First-principles data

crystal & symmetry & system & functional & result \\
\hline
InAl$_2$NP$_2$ & I$\bar{4}$m2 & - & MS2 & formation energy from the elements -0.5 eV atom⁻¹ \\
zinc-blende CdTe & F$\bar{4}$3m & +4.5% shear strain between [001] and [110] & optB88-vdW & lowest ω$_{opt}$(Γ) (< 0 if imaginary) 131.8 cm-1 \\
Rb$_2$BaSn$_2$Te$_4$ & C2/m & - & LDA & conduction-band effective mass 0.23 mₑ \\
NaLi$_3$Cl$_2$I$_2$ & C2 & - & PBEsol & static dielectric constant 5 \\
AlInSi$_2$O$_7$ & C2 & - & PBEsol & Θ$_D$ (elastic) 600.9 K \\
Ag2ZnF4 & I-4 & - & LDA & formation energy from the elements -1.4 eV atom⁻¹ \\
beta-TeO$_3$ & - & -3% biaxial strain in the (0001) plane & TM & strain energy E$_s$ 11.83 meV per atom; mean in-plane stress (negative in compression) -5.506 GPa \\
MoIr & P4/mmm & - & r2SCAN+rVV10 & resistivity–mean free path product in the basal plane 6.936 10⁻¹⁶ Ω m²; c-axis resistivity scaling figure of merit (ρ$_{0λ}$) 8.995 10⁻¹⁶ Ω m² \\